Computed values

formula; space group; method; shear elastic modulus [GPa]; Young's modulus E [GPa]
GdHTe; P-6m2; r²SCAN; 53.9; 129